Calculated properties

Task: estimate the TASK result for Ga_Hf near the a-HfO2/a-In3GaZn2O8 interface (1.9 Å from interface 1 in a-HfO2, coordinated by 8 O) (remark: one site in one model; one charge is only metastable; the same calculation in HSE06 missed its lab check).
Answer: thermodynamic charge-state transition energy (0/-1) measured from the valence band top of amorphous In3GaZn2O8 -0.06 eV

Q: What does TASK give for N on O's site with added H near the interface of amorphous Al2O3 on amorphous In3GaZn2O8 (0.1 Å into the amorphous In3GaZn2O8 from interface 1) (remark: one site in one model; one charge is only metastable; the glass itself may hold the carrier; the passivant doesn't stay bonded at the defect; includes a wider rearrangement of the stack; an unsure charge correction; its depth differs with its charge; the same calculation in HSE06 missed its lab check)?
A: The thermodynamic charge-state transition energy (+6/+5) measured from the valence band top of amorphous In3GaZn2O8 is -0.32 eV.